Computed values

Within DD-PBE0 on HSE06 geometries, the F_{i}–Nb_{Hf} center in monoclinic HfO2 (charge +1, spin 1/2, about C1 symmetry, nucleus: Hf with 7 O at 2.06 to 2.27 Å and 1 F at 2.23 Å, 2.2 Å from the atom with the most spin) (remark: the isotropic part lacks core polarization) is found to have an A_iso(¹⁷⁷Hf) of -8.22 MHz and an axial part (A∥ − A_iso)/2 of the ¹⁷⁷Hf hyperfine tensor of 1.09 MHz.